compound, symmetry, case, method, remark, volume [Å3/atom]
ordered CdS0.8Se0.2, #87, -, GGA-PBEsol, -, 20.1
CsAlAsH, #156, -, TM, -, 24.1
CoNiMn2, P-6m2, -, r2SCAN+rVV10, "doubtful: the run may have ended in a false, metastable or unconverged electronic or spin state", 10.1
CaPb2Hf3O9, Cmmm, at 3 GPa, GGA-PBEsol, -, 13.5
Ta8Co3NiAl12, #166, under an applied pressure of 5 GPa, PET-OMat-S (machine-learned potential), -, 14.3
Sn5S2Se2Te, #160, under an applied pressure of 2 GPa, GGA-PBEsol, -, 25.2
Na2AuCoO4, #6, (100)-plane biaxial strain: +1%, GGA-PBEsol, -, 14.2
Zr3S2Se2Te2, P3m1, P3m1 order with 16% unlike pairs, rev-vdW-DF2, -, 26.1
ordered Hf0.5Ti0.5O2, #113, (001)-plane biaxial strain: +1%, LDA, -, 11.3
Li2ScAlO4, #166, -, r²SCAN, -, 11.2
Cu3InSb2, Cmcm, -, PET-OMAD-S (machine-learned potential), -, 18.5
Cs3PSeS2, #9, -, r²SCAN, -, 35.8
Pd6AuCu, P4/mmm, -1.2% uniaxial strain along [001], r²SCAN, -, 14.8
Ti4VIn3, #139, +1% axial strain in the [100] direction, r²SCAN, -, 17.9
Ir2CuAl4, #166, -, r²SCAN, -, 14.6
Zr3PtPdNiGa3, #189, -, MACE-MPA-0 (machine-learned potential), -, 17.2